First-principles data

Compound  Symmetry  System  Method  Remark  Result
aqueous-phase Si–Si bond scission by water (aided by H3PO4) in the SiF3-SiH3 cluster model of Si  -  1 M etchant, 3 more waters treated explicitly, associative channel  ωB97M-V/SMD//B3LYP-D4  this method missed its lab check  gas-phase electronic contribution to ΔG‡ at 25 °C 121.5 kJ mol⁻¹; contribution of implicit solvation to the free energy of activation at 25 °C -61.6 kJ mol⁻¹; ΔZPVE term in ΔG‡ (25 °C) 1.2 kJ mol⁻¹; ΔH_therm contribution to ΔG‡(25 °C) -2.6 kJ mol⁻¹; entropic component of the activation free energy (−TΔS, 25 °C) 60.0 kJ mol⁻¹
amorphous mixed oxide of indium, gallium and zinc in the atomic proportions 4:1:1  -  In atom (bonded to 5 O; to 6 O without the defect; 2.70 Å from the defect) at an O vacancy holding one H (charge -1; as H on metal; the missing O was bonded to 4 In; nearest metals In at 1.9 Å, In at 1.9 Å, In at 2.2 Å, In at 2.7 Å and In at 3.9 Å)  r2SCAN meta-GGA  not checked against measurements; a learned potential made the glass; it may ionize in a larger cell; metals trap two of the electrons, and in HSE06 such forms are almost never as stable as charge +1; without the cell's charged background, about 0.2 eV higher per unit of positive charge; with the core hole its sign may differ  initial-state In 1s core-level shift (CLS) from the mean In binding energy in the defect-free film -0.19 eV; initial-state contribution to the In 1s binding energy shift, referenced to the same atom with no defect present 0.12 eV
gas-phase abstraction reaction of Ta(CH3O)5 with NH2 to give Ta(CH3O)4(HCHO) and NH3  -  -  PBE0-D3(BJ)//ωB97X-D3(BJ)  the same calculation in ωB97M-V missed its lab check on activation energies  enthalpic barrier at 298 K from infinitely separated reactants along the doublet reaction path -41.0 kJ mol⁻¹
tungsten semicarbide (W2C)  P-31m  Cr diffusion by exchange with a vacancy, substituting for W, as a complex with a vacant W site  r2SCAN meta-GGA  -  QTAIM charge of Cr in the ground-state configuration 0.94 e; Cr magnetic moment in the lowest-energy configuration 2.22 μ_B; ΔV_rel (ground state) -6.3 Å3; d_min(Cr-C) in the lowest-energy configuration 2.02 Å
sinoite (disilicon dinitride oxide)  -  Cr_Si center, charge +1, spin 1/2, about C1 symmetry, nucleus: Cr with 1 O at 1.70 Å and 3 N at 1.75 to 1.77 Å, part of the defect and with the most spin  PBEsol on HSE06 geometries  not checked against measurements  ⁵³Cr quadrupolar coupling constant C_Q -18.3 MHz
amorphous In-Ga-Zn oxide (In:Ga:Zn = 1:2:1)  -  O atom (neighbours Ga at 1.82 Å (which has 4 O), Ga at 1.85 Å (4 O), Zn at 1.97 Å (4 O)), defect-free, quenched sample 5  r2SCAN meta-GGA  not checked against measurements; a learned potential made the glass  initial-state O 1s core-level shift (CLS) from the mean O binding energy in the defect-free film -0.17 eV
bare MgO(100)  -  ordered monolayer of the thiol C12H26S (R-SH → RS* + H*, R = dodecyl, H* on a surface anion)  r2SCAN+rVV10 on rev-vdW-DF2 geometries  not checked against measurements; a small difference, which magnifies errors; at one density or more, protons moved, so the layer isn't quite the equation's product  ΔE per added molecule (3.25 → 3.79 molecules/nm², ΔE < 0 favorable) -0.7 eV; ΔE per added molecule (3.79 → 4.55 molecules/nm², ΔE < 0 favorable) -2.2 eV
fluorinated anatase TiO2(101), with 5.2 terminal F and 5.2 bridging F per nm²  -  etch step *TiF2 + HF(g) → *TiF2-F + H (on 1 O) (HF splitting its H-F bond), 1.16 nm² cell  HSE06-D3(BJ)//r2SCAN+rVV10  not checked against measurements  reactant adsorption energy (negative if bound) -0.20 eV; energy of reaction (infinitely separated reactants to product) 0.70 eV